Q: What does r²SCAN give for Ta substituting for Re in Ba2CaReO6 in I4/m (1 in 4)?
A: The density of states within about 0.4 eV of the Fermi level is 0.355 states/eV per atom.

Q: What does PBEsol give for Cr_V in V₂GaC MAX phase (sublattice concentration 1/16)?
A: The substitution energy is 0.80 eV.

Task: estimate the PBEsol result for a neutral Y-on-Al antisite in Y3PdNiCuAl3 in P3 (27-atom cell, from the pure elements).
Answer: defect formation energy 1.28 eV

Q: What does BLYP give for the (001) surface plane of MgLa₃Al in Cmcm (film thickness 10.9 Å)?
A: The work function is 2.18 eV.

As measured, bulk HfS2 (P-3m1) has a band gap of 1.96 eV.
Q: What does LDA give for a two-dimensional crystal of 1T-hafnium disulfide in P3̄m1 (2-layer-thick film)?
A: The calculated band gap is 1.08 eV.

Q: What does HSE06 give for the (0001) surface plane of calcium iridate (CaIrO₃) in R3̄ (film thickness 19.4 Å)?
A: The work function is 5.19 eV.

Q: What does SevenNet-0 (machine-learned potential) give for a neutral O vacancy (site 3 of 4) in ScCu4Ga3O8 in P2/m (32-atom cell, from the pure elements)?
A: The defect formation energy is 5.05 eV.

Q: What does PBEsol give for a (100) surface slab of ZrVSb (≈8-Å-thick layer with the outermost Sb substituted by Bi, indices in the ordered crystal's lattice basis)?
A: The work function is 4.11 eV.